Computed values

Calculations on ZrTiO4 (space group I41md) (at 3 GPa) with revTPSS yield an electron effective mass of 1.16 m_e.

With GGA-PBEsol, we obtain for BiCsInNa (space group R3m) an electron effective mass of 0.34 m_e.

With LDA, we obtain for Bi$_{2}$GeN$_{2}$O$_{2}$ (space group P-3m1) an electron effective mass of 0.41 m_e.

Calculations on As$_{2}$CsMg$_{4}$Sb (space group P4/mmm) ((100)-plane biaxial strain: +2%, cell clamped out of plane) with r²SCAN yield an electron effective mass of 0.23 m_e.

Calculations on HfS$_{4}$Se$_{6}$Sn$_{4}$ (space group P3m1) (lattice fixed to that of Sn$_{4}$GeS$_{4}$Se$_{6}$) with r²SCAN+D3(BJ) yield an electron effective mass of 0.43 m_e.

With GLLB-SC, we obtain for CS$_{2}$ (space group Pbcn) (remark: doubtful) an electron effective mass of 2.00 m_e.

With r²SCAN+rVV10, we obtain for BN (space group P-6m2) (remark: doubtful: the k-points may have missed a band edge, or a crossing of bands) an electron effective mass of 0.79 m_e.

Calculations on Cd$_{3}$S$_{2}$Se (space group R3m) with HSE12s yield an electron effective mass of 0.15 m_e.